Crystal, Theory, Remark, "Formation energy (against CH4(g), H2O(g) and H2(g)) [eV]"
CH3C(O)CHC(O)CHO adsorbate on Cu(111), r2SCAN+rVV10//rev-vdW-DF2, the same calculation in rev-vdW-DF2 missed its lab check, 7.07